{"formula": "Ag₂BaSe₄Ti", "sg": "I222", "case": "ε_biax = -3% in the (010) plane", "xc": "DFT-PBEsol", "remark": "doubtful: the gap is so narrow that the bands may be crossed or inverted", "calculated band gap [eV]": 0.0}